DFT results

Calculations on a Zn atom (bonded to 4 O; to 5 O without the defect; 2.45 Å from the defect) at an O vacancy with one H 2.5 Å away (charge -1; as H on metal; the missing O was bonded to 2 Ga and 2 Zn; the metals nearest to the vacant site are Zn at 1.6 Å, Ga at 2.1 Å, Ga at 2.2 Å, Zn at 2.4 Å and Ga at 3.6 Å) in amorphous Ga-Zn mixed oxide with a molar Ga-to-Zn ratio of 2:1 with r2SCAN (remark: such values missed their lab check; a learned potential made the glass; metals trap two of the electrons) yield a C_Q(⁶⁷Zn) of -24.2 MHz and a ηQ of 0.36.
With HSE06 on r2SCAN geometries, we obtain for a Zn atom (bonded to 3 O; 3.65 Å from the defect) at interstitial H (charge +1; as a hydroxyl; nearest metals Zn at 2.4 Å, Zn at 2.6 Å, Ga at 2.6 Å, In at 2.8 Å and Ga at 2.8 Å) in a-In–Ga–Zn–O with cation ratio In:Ga:Zn = 1:1:2 (remark: such values missed their lab check; a learned potential made the glass) a C_Q(⁶⁷Zn) of 53.8 MHz.
Calculations on a Zn atom (bonded to 4 O; 3.11 Å from the defect) at interstitial H (charge +1; as a hydroxyl; nearest metals In at 2.6 Å, In at 2.7 Å, In at 2.7 Å, Ga at 2.8 Å and In at 3.0 Å) in a-In–Ga–Zn–O with cation ratio In:Ga:Zn = 3:2:1 with r2SCAN (remark: such values missed their lab check; a learned potential made the glass) yield a C_Q(⁶⁷Zn) of 17.7 MHz and a ηQ of 0.47.
Calculations on a Zn atom (bonded to 4 O; 3.04 Å from the defect) at interstitial H (charge -1; as H on metal; nearest metals In at 1.8 Å, Zn at 2.4 Å, Zn at 2.5 Å, In at 2.8 Å and Zn at 3.0 Å) in a-In–Ga–Zn–O with cation ratio In:Ga:Zn = 2:1:3 with r2SCAN (remark: such values missed their lab check; a learned potential made the glass; usually not the lowest form at this charge) yield a C_Q(⁶⁷Zn) of -25.9 MHz and a ηQ of 0.41.
Calculations on a Zn atom (bonded to 4 O; 3.91 Å from the defect) at an O vacancy holding one H (charge +1; as H on metal; the missing O was bonded to 4 Zn; nearest metals Zn at 1.8 Å, Zn at 1.9 Å, Zn at 2.6 Å, Zn at 2.7 Å and Zn at 3.1 Å) in amorphous Ga-Zn mixed oxide with a molar Ga-to-Zn ratio of 1:5 with LAK on r2SCAN geometries (remark: such values missed their lab check; a learned potential made the glass) yield a C_Q(⁶⁷Zn) of -46.7 MHz.
Calculations on a Zn atom (bonded to 4 O; 3.71 Å from the defect) at an O vacancy holding one H (charge -1; as H on metal; the missing O was bonded to 2 Ga and 2 Zn; nearest metals Zn at 1.8 Å, Zn at 2.2 Å, Ga at 2.7 Å, Ga at 3.1 Å and Ga at 3.4 Å) in a-In–Ga–Zn–O with cation ratio In:Ga:Zn = 1:3:6 with r2SCAN (remark: such values missed their lab check; a learned potential made the glass; it may ionize in a larger cell; metals trap two of the electrons, and in HSE06 such forms are almost never as stable as charge +1) yield a C_Q(⁶⁷Zn) of 29.4 MHz and a ηQ of 0.41.
Calculations on a Zn atom (bonded to 4 O at 1.89 to 2.04 Å) in amorphous In-Zn mixed oxide with a molar In-to-Zn ratio of 2:1 (defect-free, quenched sample 5) with r2SCAN with semicore states (remark: such values missed their lab check; a learned potential made the glass) yield a C_Q(⁶⁷Zn) of 45.3 MHz.
Calculations on a Zn atom (bonded to 4 O at 1.92 to 1.96 Å) in amorphous Ga-Zn mixed oxide with a molar Ga-to-Zn ratio of 1:2 (defect-free, quenched sample 3) with r2SCAN with semicore states (remark: such values missed their lab check; a learned potential made the glass) yield a C_Q(⁶⁷Zn) of 20.5 MHz.